crystal  case  functional  remark  log10(k$_{des}$/s⁻¹) at 200 °C  log10(k$_{des}$/s⁻¹) at 300 °C  log10(k$_{des}$/s⁻¹) at 400 °C
Cu(P(CH3)3)(acac) adsorbed on Al/Cu-terminated θ-CuAl2(101)  acac: acetylacetonate  detailed balance with unit sticking on r2SCAN+rVV10//rev-vdW-DF2  the same calculation in rev-vdW-DF2 missed its lab check on binding energies; some starts fell apart, so it may be short-lived  -12.9  -7.4  -3.6